DFT results

zinc-blende CdS [F-43m] was studied in the study of doping limits (r2SCAN+rVV10, against HSE06's band edges), where its n-type doping limit below the conduction band minimum equals -0.873 eV and its p-type pinning level E<sub>pin</sub> − E<sub>VBM</sub> equals -0.08 eV.
orthorhombic CuHg<sub>2</sub>InS<sub>4</sub> [No. 31] was studied in the study of doping limits (r2SCAN, against HSE06's band edges), where its n-type doping limit below the conduction band minimum equals -0.232 eV and its p-type pinning level E<sub>pin</sub> − E<sub>VBM</sub> equals 0.44 eV.
Within the study of doping limits (r2SCAN, against HSE06's band edges), tetragonal barium tritelluride [No. 113] is found to have an n-type doping limit below the conduction band minimum of 0.34 eV and a p-type pinning level E<sub>pin</sub> − E<sub>VBM</sub> of -0.01 eV.
monoclinic MoTe<sub>2</sub>O<sub>7</sub> [No. 14] was studied in the study of doping limits (r2SCAN, against HSE06's band edges), where its n-type doping limit below the conduction band minimum equals 0.51 eV.
trigonal ordered Mg<sub>0.2</sub>Cd<sub>0.8</sub>Se [No. 156] was studied in the study of doping limits (r2SCAN, against HSE06's band edges), where its n-type doping limit below the conduction band minimum equals -0.77 eV.
rhombohedral Sm<sub>2</sub>(CN<sub>2</sub>)<sub>3</sub> [No. 167] was studied in the study of doping limits (r2SCAN, against HSE06's band edges), where its n-type doping limit below the conduction band minimum equals 0.47 eV and its p-type pinning level E<sub>pin</sub> − E<sub>VBM</sub> equals 2.14 eV.
Within the study of doping limits (r2SCAN, against HSE06's band edges), Ruddlesden–Popper Ba<sub>3</sub>Sn<sub>2</sub>O<sub>7</sub> is found to have an n-type doping limit below the conduction band minimum of -0.64 eV and a p-type pinning level E<sub>pin</sub> − E<sub>VBM</sub> of 0.94 eV.
Within the study of doping limits (r2SCAN, against HSE06's band edges), tetragonal Ag<sub>2</sub>ZnSiTe<sub>4</sub> [No. 82] is found to have an n-type doping limit below the conduction band minimum of 0.76 eV, a p-type pinning level E<sub>pin</sub> − E<sub>VBM</sub> of -0.05 eV and a max(n-type doping limit below CBM, p-type doping limit above VBM) of 0.76 eV.
tetragonal Cu<sub>9</sub>SbAs<sub>2</sub>S<sub>12</sub> [No. 121] was studied in the study of doping limits (r2SCAN, against HSE06's band edges), where its n-type doping limit below the conduction band minimum equals -0.01 eV and its p-type pinning level E<sub>pin</sub> − E<sub>VBM</sub> equals -1.16 eV.
CuGePS [R3m] was studied in the study of doping limits (r2SCAN, against HSE06's band edges), where its n-type doping limit below the conduction band minimum equals -0.282 eV and its p-type pinning level E<sub>pin</sub> − E<sub>VBM</sub> equals -0.67 eV.
Within the study of doping limits (r2SCAN+rVV10, against HSE06's band edges), orthorhombic Y<sub>4</sub>Mo<sub>4</sub>O<sub>11</sub> [No. 55] is found to have an n-type doping limit below the conduction band minimum of -1.14 eV.
Within the study of doping limits (r2SCAN, against HSE06's band edges), MgZn2Te3 [Cc] is found to have an n-type doping limit below the conduction band minimum of 0.38 eV, a p-type pinning level E<sub>pin</sub> − E<sub>VBM</sub> of -0.22 eV and a lower of the n-type and p-type doping limits of -0.22 eV.
tetragonal BeZnGe<sub>2</sub>As<sub>4</sub> [No. 82] was studied in the study of doping limits (r2SCAN, against HSE06's band edges), where its n-type doping limit below the conduction band minimum equals 0.27 eV and its p-type pinning level E<sub>pin</sub> − E<sub>VBM</sub> equals -0.31 eV.
cubic ordered In<sub>0.25</sub>Al<sub>0.75</sub>Sb [No. 215] was studied in the study of doping limits (r2SCAN+rVV10, against HSE06's band edges), where its n-type doping limit below the conduction band minimum equals -0.06 eV, its p-type pinning level E<sub>pin</sub> − E<sub>VBM</sub> equals -0.49 eV and its lower of the n-type and p-type doping limits equals -0.49 eV.
Within the study of doping limits (r2SCAN+rVV10, against HSE06's band edges), monoclinic Na<sub>4</sub>Sn<sub>3</sub>S<sub>8</sub> [No. 15] is found to have an n-type doping limit below the conduction band minimum of 0.42 eV, a p-type pinning level E<sub>pin</sub> − E<sub>VBM</sub> of 0.75 eV and a max(n-type doping limit below CBM, p-type doping limit above VBM) of 0.75 eV.
Within the study of doping limits (r2SCAN+rVV10, against HSE06's band edges), HgCdSeS [R3m] is found to have an n-type doping limit below the conduction band minimum of -0.60 eV, a p-type pinning level E<sub>pin</sub> − E<sub>VBM</sub> of -0.29 eV and a lower of the n-type and p-type doping limits of -0.60 eV.
orthorhombic ordered SnTe<sub>0.75</sub>S<sub>0.25</sub> [No. 31] was studied in the study of doping limits (r2SCAN, against HSE06's band edges), where its n-type doping limit below the conduction band minimum equals 0.37 eV and its p-type pinning level E<sub>pin</sub> − E<sub>VBM</sub> equals -0.65 eV.
Within the study of doping limits (r2SCAN+rVV10, against HSE06's band edges), trigonal MgBe<sub>2</sub>P<sub>2</sub> [No. 164] is found to have an n-type doping limit below the conduction band minimum of -0.02 eV, a p-type pinning level E<sub>pin</sub> − E<sub>VBM</sub> of -0.61 eV and a lower of the n-type and p-type doping limits of -0.61 eV.
Within the study of doping limits (r2SCAN, against HSE06's band edges), orthorhombic Ga<sub>2</sub>Sn<sub>2</sub>S<sub>5</sub> [No. 33] is found to have an n-type doping limit below the conduction band minimum of 0.75 eV and a p-type pinning level E<sub>pin</sub> − E<sub>VBM</sub> of 0.27 eV.
Within the study of doping limits (r2SCAN+rVV10, against HSE06's band edges), rhombohedral Bi<sub>2</sub>SeS<sub>2</sub> [No. 166] is found to have an n-type doping limit below the conduction band minimum of -0.18 eV, a p-type pinning level E<sub>pin</sub> − E<sub>VBM</sub> of 0.37 eV and a max(n-type doping limit below CBM, p-type doping limit above VBM) of 0.37 eV.
Within the study of doping limits (r2SCAN, against HSE06's band edges), B3 beryllium selenide is found to have an n-type doping limit below the conduction band minimum of 0.39 eV and a p-type pinning level E<sub>pin</sub> − E<sub>VBM</sub> of -0.69 eV.
pyrochlore scandium disilicate [No. 227] was studied in the study of doping limits (r2SCAN, against HSE06's band edges), where its n-type doping limit below the conduction band minimum equals 1.049 eV and its p-type pinning level E<sub>pin</sub> − E<sub>VBM</sub> equals 1.21 eV.
tetragonal Hf<sub>2</sub>TiO<sub>6</sub> [No. 136] was studied in the study of doping limits (r2SCAN, against HSE06's band edges), where its n-type doping limit below the conduction band minimum equals 0.09 eV and its p-type pinning level E<sub>pin</sub> − E<sub>VBM</sub> equals 1.26 eV.
Within the study of doping limits (r2SCAN+rVV10, against HSE06's band edges), double perovskite Ba<sub>2</sub>MgMoO<sub>6</sub> is found to have an n-type doping limit below the conduction band minimum of -0.78 eV and a p-type pinning level E<sub>pin</sub> − E<sub>VBM</sub> of 1.04 eV.
Within the study of doping limits (r2SCAN, against HSE06's band edges), rhombohedral CdIn<sub>4</sub>P<sub>4</sub>S [No. 160] is found to have an n-type doping limit below the conduction band minimum of -0.20 eV and a p-type pinning level E<sub>pin</sub> − E<sub>VBM</sub> of 0.38 eV.
orthorhombic ScInS<sub>3</sub> [No. 36] was studied in the study of doping limits (r2SCAN+rVV10, against HSE06's band edges), where its n-type doping limit below the conduction band minimum equals 0.20 eV and its p-type pinning level E<sub>pin</sub> − E<sub>VBM</sub> equals 0.48 eV.
cubic cadmium peroxide [No. 205] was studied in the study of doping limits (r2SCAN, against HSE06's band edges), where its n-type doping limit below the conduction band minimum equals 1.25 eV, its p-type pinning level E<sub>pin</sub> − E<sub>VBM</sub> equals -0.80 eV and its lower of the n-type and p-type doping limits equals -0.80 eV.
monoclinic Ba<sub>2</sub>NbN<sub>3</sub> [No. 15] was studied in the study of doping limits (r2SCAN+rVV10, against HSE06's band edges), where its n-type doping limit below the conduction band minimum equals -0.57 eV, its p-type pinning level E<sub>pin</sub> − E<sub>VBM</sub> equals 0.68 eV and its max(n-type doping limit below CBM, p-type doping limit above VBM) equals 0.68 eV.
Within the study of doping limits (r2SCAN+rVV10, against HSE06's band edges), Cu2ZnSiSe4 [I-42m] is found to have an n-type doping limit below the conduction band minimum of 0.98 eV and a p-type pinning level E<sub>pin</sub> − E<sub>VBM</sub> of 0.07 eV.
Within the study of doping limits (r2SCAN+rVV10, against HSE06's band edges), Zn3Al2Te6 [R3] is found to have an n-type doping limit below the conduction band minimum of 1.17 eV and a p-type pinning level E<sub>pin</sub> − E<sub>VBM</sub> of 0.41 eV.
Within the study of doping limits (r2SCAN, against HSE06's band edges), tetragonal CuIn<sub>2</sub>AsTe<sub>2</sub> [No. 119] is found to have an n-type doping limit below the conduction band minimum of -0.27 eV, a p-type pinning level E<sub>pin</sub> − E<sub>VBM</sub> of -0.03 eV and a lower of the n-type and p-type doping limits of -0.27 eV.
Ti(CO3)2 [P21/c] was studied in the study of doping limits (r2SCAN, against HSE06's band edges), where its n-type doping limit below the conduction band minimum equals -0.61 eV.